First-principles data

Within GW (G0W0 from PBE), ZrS2 (space group Fd-3m) is found to have a computed direct gap Eg,dir of 1.072 eV.